At the r2SCAN meta-GGA level, CaSnB (space group P-6m2) shows a B quadrupolar coupling magnitude of 0.078 MHz, a highest B NQR frequency of 0.039 MHz, a V_zz(Sn) of -1.22 ×10²¹ V/m² and a quadrupole asymmetry parameter for tin of 0.00.
At the r2SCAN meta-GGA level, Ca1 Ga1 Mg1 (space group Pmmn, no. 59) shows a Mg quadrupolar coupling magnitude of 3.34 MHz, a highest Mg NQR frequency of 0.919 MHz, a V_zz(Ga) of 4.79 ×10²¹ V/m², a quadrupole asymmetry parameter for gallium of 0.56, a Ga quadrupolar coupling magnitude of 19.8 MHz and a highest Ga NQR frequency of 10.4 MHz.
At the r2SCAN+U level, BaSrLaWO6 (space group P-1) shows a Sr quadrupolar coupling magnitude of 51.7 MHz and a highest Sr NQR frequency of 8.59 MHz.
At the r2SCAN meta-GGA level, Al3 Ge2 Ir1 Mg3 (space group P-62m, no. 189) shows an Al quadrupolar coupling magnitude of 5.81 MHz and a highest Al NQR frequency of 1.61 MHz.
At the r2SCAN meta-GGA level, In1 Th2 (space group I4/mcm, no. 140) shows an In quadrupolar coupling magnitude of 206 MHz and a highest In NQR frequency of 34.4 MHz.
According to r2SCAN+U, KNiInF6 (space group P-31c) has an In quadrupolar coupling magnitude of 86.3 MHz, a highest In NQR frequency of 14.4 MHz, a V_zz(Ni) of 0.40 ×10²¹ V/m², a quadrupole asymmetry parameter for nickel of 0.00, a Ni quadrupolar coupling magnitude of 1.56 MHz and a highest Ni NQR frequency of 0.778 MHz.
At the r2SCAN meta-GGA level, Hf2TiRh5 (space group Pbam) shows a Ti quadrupolar coupling magnitude of 15.5 MHz and a highest Ti NQR frequency of 3.15 MHz.
According to r2SCAN meta-GGA, Al9 Ca1 Mg2 (space group R-3m, no. 166) has a Mg quadrupolar coupling magnitude of 0.421 MHz and a highest Mg NQR frequency of 0.126 MHz.